First-principles data

silicon nitride Si-N scission by HF2⁻ with NH4⁺ (aqueous, cluster model Si(NH2)2(OH)-NHSiH3), 3 further explicit waters, etchant at 1 mol/L, its parts already together, associative path
functional: r2SCAN-D4/SMD//B3LYP-D4
remark: this method missed its lab check
Gibbs energy of the product complex relative to the separated reactants (25 °C): -60.7 kJ/mol

solution-phase oxidation by HO2⁻ of the Ga–As linkage in Ga(OH)2(H2O)–AsH2 (a cluster mimicking GaAs, with water as solvent), 3 further explicit waters, etchant at 1 mol/L, multistep oxidation
functional: LC-ωPBE-D3(BJ)/SMD//B3LYP-D4
remark: this method missed its lab check; includes the metal's uptake of water; the metal may hold too few waters
Gibbs energy of the product complex relative to the separated reactants (25 °C): -357.3 kJ/mol

breaking of the Si-N bond by H2F3⁻(aq) in SiN_x modeled as the cluster Si(OH)3-N(SiH3)2, 3 further explicit waters, etchant at 1 mol/L, associative path
functional: PBE0-D3(BJ)/SMD//B3LYP-D4
remark: this method missed its lab check
Gibbs energy of the product complex relative to the separated reactants (25 °C): -21.4 kJ/mol

the aqueous cleavage of the Si-Si bond of Si(OH)3-SiH2OH (a cluster model of silicon) by OH⁻, 3 further explicit waters, etchant at 1 mol/L, associative path
functional: ωB97M-V/SMD//B3LYP-D4
remark: this method missed its lab check
Gibbs energy of the product complex relative to the separated reactants (25 °C): -157.3 kJ/mol

aqueous cleavage of the Ge-O bond of Ge(GeH3)3-OH (a cluster model of germanium) by HF2⁻, 3 further explicit waters, etchant at 1 mol/L, associative path
functional: ωB97M-V/SMD//B3LYP-D4
remark: this method missed its lab check
Gibbs energy of the product complex relative to the separated reactants (25 °C): 4.2 kJ/mol

the aqueous cleavage of the Si-O bond of SiF3-OSiH3 (a cluster model of SiO2) by HF2⁻, 3 further explicit waters, etchant at 1 mol/L, associative path
functional: PBE0-D3(BJ)/SMD//B3LYP-D4
remark: this method missed its lab check
Gibbs energy of the product complex relative to the separated reactants (25 °C): -31.3 kJ/mol

Si–O bond cleavage in SiF3-OH via acid hydrolysis with H3O⁺ in water, 3 further explicit waters, etchant at 1 mol/L, associative path
functional: ωB97M-V/SMD//B3LYP-D4
remark: this method missed its lab check; probably too high, as the hydronium must stay beside the bond
Gibbs energy of the product complex relative to the separated reactants (25 °C): 32.2 kJ/mol

aqueous GeCl3-OGeH3 + H3PO4 reaction (Ge–O cleavage, GeO2 cluster model), 3 further explicit waters, etchant at 1 mol/L, associative path
functional: ωB97M-V/SMD//B3LYP-D4
remark: this method missed its lab check
Gibbs energy of the product complex relative to the separated reactants (25 °C): 31.1 kJ/mol

the aqueous cleavage of the Ge-H bond of Ge(GeH3)(OH)2-H (a cluster model of germanium) by F⁻, 3 further explicit waters, etchant at 1 mol/L, associative path
functional: PBE0-D3(BJ)/SMD//B3LYP-D4
remark: this method missed its lab check
Gibbs energy of the product complex relative to the separated reactants (25 °C): 21.9 kJ/mol

aqueous cleavage of the Si-Si bond of Si(OSiH3)(SiH3)(OH)-SiH3 (a cluster model of silicon with oxygen) by HF2⁻, 3 further explicit waters, etchant at 1 mol/L, associative path
functional: r2SCAN-D4/SMD//B3LYP-D4
remark: this method missed its lab check
Gibbs energy of the product complex relative to the separated reactants (25 °C): -110.9 kJ/mol

aqueous GaCl2(H2O)-PH2 + H3PO4 reaction (Ga–P cleavage, GaP cluster model), 3 further explicit waters, etchant at 1 mol/L, a path on which the metal first binds the new group
functional: PBE0-D3(BJ)/SMD//B3LYP-D4
remark: this method missed its lab check; includes the metal's uptake of water; the metal may hold too few waters
Gibbs energy of the product complex relative to the separated reactants (25 °C): -15.9 kJ/mol

the aqueous cleavage of the Si-Ge bond of Si(GeH3)(OH)2-GeH3 (a cluster model of SiGe) by F⁻, 3 further explicit waters, etchant at 1 mol/L, associative path
functional: r2SCAN-D4/SMD//B3LYP-D4
remark: this method missed its lab check
Gibbs energy of the product complex relative to the separated reactants (25 °C): -73.5 kJ/mol